[r²SCAN+rVV10] Ag3TeSe (space group R-3m): R(450 nm) = 31 %, R(550 nm) = 32 %, R(633 nm) = 44 %, R(650 nm) = 44 %
[r²SCAN] In₃IrMg₄ (space group P4/mmm, #123): R(450 nm) = 74 %, R(550 nm) = 73 %, R(633 nm) = 79 %, R(650 nm) = 79 %
[r²SCAN+rVV10] SnBeAg₂Te₄ (space group I4̄2m, #121): R(450 nm) = 32 %, R(550 nm) = 30 %, R(633 nm) = 28 %, R(650 nm) = 28 %
[r²SCAN] Hf2Ir5Ge (space group Pbam): R(450 nm) = 52 %, R(550 nm) = 52 %, R(633 nm) = 51 %, R(650 nm) = 52 %